[PET-MAD-S 1.6 (machine-learned potential)] TaWPd2 [P4mm] (remark: doubtful: the cell is unstable against strain in DFT): C44 = 90.00 GPa, Poisson's ratio (Hill) = 0.385
[SOGGA] rhombohedral LiCuAl2O4 [No. 166], m/n superlattice, m = 1, n = 1: me* = 0.53 m₀
[HSE06+D3] alpha-N [Pa-3] (remark: doubtful: two programs disagree under rVV10): lattice parameter a = 5.546 angstrom, shortest center-to-vertex distance in the N coordination polyhedron = 1.102 angstrom, longest center-to-vertex distance in the N coordination polyhedron = 1.102 angstrom; vs measured: a = 5.67 Å (cubic, molecular centres on fcc lattice, 20 K)
[HSE06] rhombohedral ordered In0.5Al0.5As0.75Sb0.25 [No. 160]: calculated direct gap Eg,dir = 0.233 eV
[r2SCAN+SOC] SrLa2Se2F4 [I4/mmm]: mean atomic volume = 19 Å³/atom
[MACE-MPA-0 (machine-learned potential)] trigonal Ti6CO2 [No. 162] (remark: without LO-TO splitting): highest phonon wavenumber at q = 0 (without LO–TO splitting) = 514 cm^-1
[mBEEF] orthorhombic ordered Mg1.5Zn0.5OS [No. 25]: hole conductivity effective mass (directional harmonic mean) = 0.598 m₀
[r2SCAN] CaIrPtO6 [P312]: highest spin magnetic moment among all atomic sites = 1.164 μB